Calculated properties

optPBE-vdW run on Ag7 Cu1(100) surface (space group Cmmm), thickness t = 19.4 Å finished: D(E) averaged from about 0.2 eV below to about 0.2 eV above E_F = 0.275 states/eV per atom
DFT (PBEsol) run on Cu2 Mg1 Sr1 Zn2 (space group P-3m1) finished: D(E) averaged from about 0.2 eV below to about 0.2 eV above E_F = 0.442 states/eV per atom, Hill-averaged shear modulus G_H = 28.57 GPa, aggregate Young's modulus Y (VRH) = 73.66 GPa, elastic stiffness c11 = 121.6 GPa, elastic stiffness c12 = 47.56 GPa, elastic stiffness c13 = 30.35 GPa
HSE06 hybrid DFT run on Ir2 Sn2 Zn1(11-20) surface (space group P-3m1), thickness t = 8.7 Å finished: D(E) averaged from about 0.2 eV below to about 0.2 eV above E_F = 0.341 states/eV per atom
MS-B86bl run on Ba1 Ge1 Zn1 (space group P63/mmc) finished: D(E) averaged from about 0.2 eV below to about 0.2 eV above E_F = 0.255 states/eV per atom
HSE06 hybrid DFT run on Co1 Ir1 (space group R-3m) (remark: doubtful: the cells may be in different spin or electronic states, so their differences needn't come from the stated change) finished: D(E) averaged from about 0.2 eV below to about 0.2 eV above E_F = 0.675 states/eV per atom, spin polarization near the Fermi level = -21.70 %, maximum local spin moment = 2.159 Bohr magnetons
MS1 run on LaYNiCu (space group F-43m) finished: D(E) averaged from about 0.2 eV below to about 0.2 eV above E_F = 0.723 states/eV per atom, Fermi velocity averaged over the Fermi surface = 4.257 10⁵ m/s
r2SCAN meta-GGA run on Au2 Mg1 Sc2(100) surface (space group P4/mbm), thickness t = 15.3 Å (remark: doubtful: the cells may differ in a second way, such as a distortion that only some of them made, so their differences needn't come from the stated change) finished: D(E) averaged from about 0.2 eV below to about 0.2 eV above E_F = 0.704 states/eV per atom
r2SCAN meta-GGA run on La1 Mg1 Rh1 Si2(100) surface (space group I-4m2), thickness t = 8.2 Å finished: D(E) averaged from about 0.2 eV below to about 0.2 eV above E_F = 0.614 states/eV per atom